With PBE, we obtain for Sr$_2$ZrHfO$_6$ in C2/m, No. 12 an energy of formation of -3.31 eV per atom.
With LDA, we obtain for Ga$_4$Al$_2$N$_3$As$_3$ in P3m1, No. 156 an energy of formation of -0.43 eV per atom.
With MACE-MPA-0 (machine-learned potential), we obtain for ZrSi2GeO8 in P-1 an energy of formation of -2.61 eV per atom.
With PBE, we obtain for CdMnS$_2$ in P3m1, No. 156 (remark: not the ground state) an energy of formation of -0.58 eV per atom.
With PET-OMat-S (machine-learned potential), we obtain for Pb$_3$Zr$_2$Se$_7$ in I4/mmm, No. 139 an energy of formation of -0.70 eV per atom.
With revPBE+D3(BJ), we obtain for hexagonal GaTe in P6$_3$/mmc, No. 194 an energy of formation of -0.32 eV per atom. Measurements on GaTe (C2/m) find a formation enthalpy of -78.8 kJ/mol (298 K, calorimetry).
Calculations on Nb$_3$ZrO$_8$ in Cmmm, No. 65 with PBEsol yield an energy of formation of -2.72 eV per atom.
With PBEsol, we obtain for PdZnP$_4$ in Pc, No. 7 an energy of formation of -0.25 eV per atom.
Calculations on Ti$_3$Hf$_2$C$_2$N$_3$ in Imm2, No. 44 with LAK (remark: doubtful: it includes the strain energy of another functional's geometry) yield an energy of formation of -1.50 eV per atom.
Calculations on HfSnP$_2$Br$_2$ in Pm, No. 6 with PBE+D3(BJ) yield an energy of formation of -0.62 eV per atom.
Calculations on Hf$_2$Zr$_2$CN$_3$ in R$\bar{3}$m, No. 166 with PET-MAD-S 1.6 (machine-learned potential) yield an energy of formation of -1.79 eV per atom.
With PET-MAD-S 1.6 (machine-learned potential), we obtain for MgCdHgTe$_3$ in P3m1, No. 156 an energy of formation of -0.63 eV per atom.
With PET-OMat-S (machine-learned potential), we obtain for Zr$_2$TiWSi$_4$ in Pmm2, No. 25 an energy of formation of -0.41 eV per atom.
Calculations on WSb$_2$ in Fdd2, No. 43 with MACE-MPA-0 (machine-learned potential) yield an energy of formation of 0.32 eV per atom.
With MACE-MPA-0 (machine-learned potential), we obtain for TiSiO4 in I-4 an energy of formation of -3.05 eV per atom.
With PBEsol, we obtain for a freestanding sheet of CrI$_3$ an energy of formation of -0.62 eV per atom.
With PBE, we obtain for TiW in R$\bar{3}$m, No. 166 (remark: doubtful: it includes the strain energy of another functional's geometry) an energy of formation of 0.26 eV per atom.
Calculations on Al3GaS6 in R3 with WC yield an energy of formation of -1.13 eV per atom.
With PET-OMAD-S+D3(BJ) (machine-learned potential), we obtain for ZnGeN$_2$ in R3m, No. 160 an energy of formation of -0.21 eV per atom.
With AM05, we obtain for BiScO$_3$ in Pm$\bar{3}$m, No. 221 (remark: doubtful: it includes the strain energy of another functional's geometry) an energy of formation of -2.15 eV per atom.
Calculations on Ga$_2$Si$_2$O$_7$ in C2/c, No. 15 with MACE-MPA-0 (machine-learned potential) yield an energy of formation of -2.50 eV per atom.
With MACE-MPA-0 (machine-learned potential), we obtain for NdAuSn in P6$_3$mc, No. 186 an energy of formation of -0.85 eV per atom.
With PBE, we obtain for K2TaVO6 in P4mm an energy of formation of -2.44 eV per atom.
Calculations on KNa$_4$MnO$_4$ in Pmn2$_1$, No. 31 with PBE+U yield an energy of formation of -1.66 eV per atom.
Calculations on NbMn$_6$O$_{12}$ in R$\bar{3}$, No. 148 with PBE+U yield an energy of formation of -2.09 eV per atom.
With PBE, we obtain for Ba2LaCu2InO7 in Pmm2 an energy of formation of -2.01 eV per atom.
Calculations on MoNb7N8 in P2/m with PET-OMat-S (machine-learned potential) yield an energy of formation of -0.82 eV per atom.
Calculations on InGaAlN3 in P3m1 with PBEsol+D3 yield an energy of formation of -0.64 eV per atom.
With PBE, we obtain for Cd2BiCl in P-6m2 an energy of formation of -0.30 eV per atom.
With PBE, we obtain for Al$_3$InB$_2$N$_6$ in P1, No. 1 (remark: doubtful: it includes the strain energy of another functional's geometry) an energy of formation of -0.92 eV per atom.
Calculations on MoNb2CN2 in P3m1 with SCAN (remark: doubtful: it includes the strain energy of another functional's geometry) yield an energy of formation of -0.68 eV per atom.
With PET-OMat-S (machine-learned potential), we obtain for PbHgSe$_2$ in P$\bar{6}$m2, No. 187 (remark: doubtful: it includes the strain energy of another functional's geometry) an energy of formation of -0.18 eV per atom.